First-principles data

Calculations on the gas-phase ion-pair formation e⁻ + NiClBr → NiCl⁺ + Br⁻ + e⁻ with CCSD(T)//ωB97X-D3(BJ) (remark: not checked against measurements) yield a thermochemical reaction threshold ΔE(0 K) of 9.26 eV.
Calculations on a vacancy of Zr in monoclinic ZrO2 in P21/c (charge -1, spin 1/2, about C1 symmetry, nucleus: Zr with 7 O at 2.04 to 2.39 Å, 3.34 Å from the atom with the most spin) with r2SCAN on HSE06 geometries (remark: the state is in doubt; the isotropic part is numerically unsure by about 3 MHz; the isotropic part lacks core polarization; in a test radical the isotropic part was over 25% off the all-electron value) yield an a_iso(⁹¹Zr) of 2.96 MHz.
With LAK on r2SCAN geometries, we obtain for an In atom (bonded to 6 O at 2.05 to 2.36 Å) in amorphous In-Ga-Zn oxide (In:Ga:Zn = 2:2:1) (defect-free, quenched sample 4) (remark: such values missed their lab check, which had only other elements; a learned potential made the glass) a C_Q (e²qQ/h) of ¹¹⁵In of 76 MHz.
With LAK on r2SCAN geometries, we obtain for an O atom (bonded to 1 In, 1 Ga and 1 Zn at 1.80 to 2.13 Å) in low-density non-crystalline InGaZnO4 (mass density 4.75 g/cm³) (pristine structure from quench run 3) (remark: such values missed their lab check; a learned potential made the glass) a ¹⁷O C_Q of 5.43 MHz.
With rev-vdW-DF2//r2SCAN+rVV10, we obtain for the reaction [C3H7O]* + HfCp(NMe2)3 → NMe2* + [C3H7O]Hf(C5H5)(NMe2)2 (HfCp(NMe2)3 = (cyclopentadienyl)tris(dimethylamido)hafnium) at a full inhibitor layer of isopropanol (bound by iPrOH → C3H7O* + ½ H2; 4.0 per nm²), less one molecule per cell, on bare W(110) slab (cell footprint 1.48 nm²) (remark: not checked against measurements; the top may be a constrained point on the way into the layer) a saddle-point energy relative to the isolated reactants of 0.49 eV.
With ωB97X-D3(BJ), we obtain for the SiHCl3 + CH3OH → SiHCl2OCH3 + HCl protolysis transition state in the gas phase (singlet PES) a length of the developing hydrogen–chlorine bond of 1.72 Å and a Mayer's bond order for the nascent hydrogen-chlorine bond of 0.37.
With rev-vdW-DF2, we obtain for the band of the O-H stretch of hydrogen-bonded OH bonded to Si (one mode per cell) on trimethylsilylated amorphous SiO2 (2.1 OSiMe3 nm⁻², 2.1 OH nm⁻²) (cell covering 1.5 square nanometres) (remark: one small patch, and a learned potential made the glass) a d_avg of the bonds involved in the stretching mode of 0.984 Å.
Calculations on a surface Hf atom (bonded to 6 O, and to Cl of the adsorbate; 1.8 Å below the adsorbate-free surface's top heavy atom; one of 2 alike) beside intact adsorbed SiCl4 on surface-hydroxylated m-HfO2(-111) (2.3 OH_t and 2.3 OH_br per nm²) (0.76 nm⁻² coverage) with r2SCAN+rVV10 (remark: at best metastable, as a reacted form is lower) yield a shortest Hf–O bond of 2.04 Å, a Hf-O bond length (max) of 2.26 Å and a bond length between surface Hf and adsorbate Cl of 2.70 Å.